Mg2HgZn2Te5 in No. 119 by GGA-PBEsol => average volume per atom 31 A^3/atom